First-principles data

1. HfCl4 on clean TaC(100), molecular adsorption, coverage 0.78 nm⁻²: rev-vdW-DF2 shortest Hf_ads–C_surf bond distance 2.09 angstrom